Simulation summary

formula	case	functional	remark	ΔM_spin of the FM slab upon adsorption [μB per molecule]
pristine (0001) facet of Co	ordered monolayer of the amine C6H7N (R-NH2 → RNH2*, R = phenyl), 3.81 molecules per nm², 2 per cell	optB88-vdW on rev-vdW-DF2 geometries	not checked against measurements; uncertain by about 0.2 μB	-0.2